Crystal; Symmetry; Case; Functional; Remark; Result; observed
Fe₃Ni₂ intermetallic; I4/mmm, tetragonal; -; WC; -; "density of electronic states g(E) within roughly 0.2 eV on either side of the Fermi level 1.128 states/eV per atom; spin polarisation in the vicinity of the Fermi level -40.25 %; maximum atom-resolved spin moment 2.614 Bohr magnetons"; Fe0.6Ni0.4 (alloy, Fm-3m): ordered moment 2.44 μB (polycrystal, for Fe, 298 K, disordered, neutron scattering)
TeAs₂; P3̄m1, trigonal; +0.75% uniaxial strain along [1-100]; r2SCAN+D3(BJ); -; average Poisson strain -0.296 %; -
Pt₅Mn intermetallic; P4/mmm, tetragonal; -; PBEsol; not the ground state; ΔHf -0.11 eV atom⁻¹; -
Sr₂PtAuAl₁₂ intermetallic; I4/mmm, tetragonal; -; r2SCAN; -; "a-axis lattice constant 6.137 Å; c-axis lattice parameter 17.16 Å; volumetric mass density 4.580 g/cm³; ⟨dNN⟩ 2.668 Å"; -
Cu4Pd3Sn3; P3m1; -; r2SCAN; -; volume 17.6 A^3/atom; -
cesium sodium arsenide CsNa₂As; Fm3̄m, cubic; -; PBEsol+D3; -; volume 27.7 A^3/atom; -
CuPdNi₂Al₂ intermetallic; Amm2, orthorhombic; -; HISS; -; calculated energy band gap 0.00 eV; -
Li2BaNb2O7; I4/mmm; -; PBEsol; -; me* 0.41 m₀; -
InGaZnO4; R3m; -1.5% biaxial strain in the (11-20) plane; PBEsol; -; volume 11.6 A^3/atom; -
niobium tin sulfide NbSn₂S₆; C2/m, monoclinic; -; r2SCAN+rVV10; -; density of electronic states g(E) within roughly 0.2 eV on either side of the Fermi level 0.202 states/eV per atom; -
Gd₂S₂Te; P3̄m1, trigonal; -; PBEsol; -; volume 26.1 A^3/atom; -
MnFe₅PtCo intermetallic; Amm2, orthorhombic; at 5 GPa; WC; -; magnetic moment 2.13 μ_B/atom; -